Q: What does GFN1-xTB (tight binding) give for Si3C (space group P-3m1) (+1% strain applied along the [11-20] axis)?
A: The atomic volume is 16.4 Å3/atom.